DFT results

Q: What does HSE06 give for Zn_i in zinc-blende indium arsenide (charge state +2)?
A: The on-site force constant of Zn along the softest direction is 3.1 eV/Å², the middle eigenvalue of the on-site force-constant matrix of Zn is 3.6 eV/Å² and the maximum principal value of the onsite force-constant tensor Φ_ii of the zinc atom is 3.6 eV/Å².

Q: What does HSE06 give for Zn_C in carbon (Fd-3m) (neutral charge state, spin magnetic moment 2 μ_B) (remark: rough, as its spin state depends on the k-points)?
A: The on-site force constant of Zn along the softest direction is 23.4 eV/Å², the middle eigenvalue of the on-site force-constant matrix of Zn is 23.4 eV/Å² and the maximum principal value of the onsite force-constant tensor Φ_ii of the zinc atom is 42.4 eV/Å².